crystal  symmetry  theory  V/N [Å3/atom]
Ca₂FeNbO₆  R3, No. 146  PBE+U  12.3